DFT results

| formula | functional | remark | log10 of the backward rate constant in s⁻¹ (300 °C, per site at unit coverages) |
|---|---|---|---|
| Al(CH₃)I(a) → AlI(a) + CH₃(a) on the molybdenum (110) surface | harmonic transition-state theory on r2SCAN+rVV10//rev-vdW-DF2 | the same calculation in rev-vdW-DF2 missed its lab check on barriers; no saddle, as the path falls straight to the products | 3.7 |
| decomposition of SiBr₃CH₃* to SiBr₃* + CH₃* on the Si-terminated (10-11) facet of hexagonal-phase MoSi₂ | harmonic transition-state theory on r2SCAN+rVV10//rev-vdW-DF2 | the same calculation in rev-vdW-DF2 missed its lab check on barriers; the surface itself rearranges | -8.4 |
| reaction Rh(cyclo[CH2CHCHCHCHCH])(EtCp)* → Rh(EtCp)* + cyclo[CH2CHCHCHCHCH]* on Rh(211) | harmonic transition-state theory on rev-vdW-DF2 | this method missed its lab check on barriers | 6.5 |
| dissociation of adsorbed SiH₃OH into adsorbed SiH₂OH and H on Ru(10-11) | harmonic transition-state theory on RPBE//rev-vdW-DF2 | it probably has a faster way to split; no saddle, as the path falls straight to the products; a reactant or product has no intact minimum; further bonds break past the saddle | 4.7 |